Q: What does r2SCANh give for defect pyrochlore NbO3Tl?
A: The formation energy is -2.32 eV per atom.

Task: estimate the r2SCAN+U result for the (100) surface of Ca2WO5 in Pna21.
Answer: surface energy 0.77 J/m²

Task: estimate the DFT-r2SCAN result for the monoclinic BiRh6Sn5 (001) surface in P2_1/m, No. 11.
Answer: work function 4.32 eV

Task: estimate the DFT-r2SCAN result for triclinic Mo8NO15 in P1, No. 1 (remark: the magnetic order is undecided).
Answer: largest atomic moment 0.28 μB, magnetisation 0.03 T, size of the spin polarisation at Fermi level 17 % and lead of parallel spins over the best other order -5 meV per magnetic atom

Q: What does r2SCAN+rVV10 give for tetragonal CdOPb2 in I4/mmm, No. 139?
A: The density is 10.45 g/cm³, the energy above competing phases is 48 meV/atom, the cohesive energy is 3.21 eV/atom and the states at Fermi level is 0.27 per eV per atom.

Q: What does DFT-r2SCAN give for triclinic ordered TiGe0.25Si1.75 in P-1, No. 2?
A: The formation energy is -0.52 eV per atom.

Task: estimate the a learned potential, harmonic, on a structure that the potential relaxed and DFT didn't result for monoclinic Ba2F10Hf2O2 in C2/m, No. 12.
Answer: lowest optical phonon at Γ (negative if imaginary) by a learned potential 77 cm⁻¹, highest phonon at Γ without the LO shift by a learned potential 898 cm⁻¹, lowest phonon among the waves that double the cell (negative if imaginary) by a learned potential 39 cm⁻¹, most imaginary phonon (negative, or 0 if there is none) by a learned potential 0 cm⁻¹, top of the phonon spectrum by a learned potential 898 cm⁻¹ and mean phonon frequency by a learned potential 276 cm⁻¹

Q: What does r2SCAN, for the best-conducting or the mean polarisation give for orthorhombic perovskite LaMnO3?
A: The energy of the lowest plasmon for the best-conducting or the mean polarisation is 1.87 eV.

Q: What does an independent-particle absorption spectrum (r2SCAN+rVV10, shifted to HSE06's gap) give for In5Ga3Te20 in I-4?
A: The photon energy at which absorption reaches 1 per μm is 1.59 eV, the long-wave birefringence by independent particles is 0.722, the spread of the onset of absorption between polarisations is 0.36 eV, the long-wave refractive index by independent particles is 3.60, the electronic permittivity by independent particles is 12.93 and the limiting solar efficiency of a film 50 nm thick is 17.8 %.

Task: estimate the DFT-r2SCAN result for LiZrSe2 in P-3m1.
Answer: formation energy -1.55 eV per atom

Task: estimate the DFT-r2SCAN result for orthorhombic HfN6Re2W in C222_1, No. 20.
Answer: shear modulus 168 GPa and Young's modulus 413 GPa

Task: estimate the rev-vdW-DF2 result for Nb3S2 in I4/mmm.
Answer: density 6.65 g/cm³, energy above competing phases 72 meV/atom and states at Fermi level 0.42 per eV per atom